First-principles data

r²SCAN predicts that TiVNi2Si2Ge2 (space group Fmmm) has a density of states within about 0.4 eV of the Fermi energy of 0.576 states/eV per atom.
HSE12 gives N incorporated on the O sublattice (N_{O}) (site 1 of 2) in niobium oxide (Nb₄O₅) (space group P4₂/nmc, #137) (1/20 substitution) a density of states within about 0.4 eV of the Fermi energy of 0.169 states/eV per atom.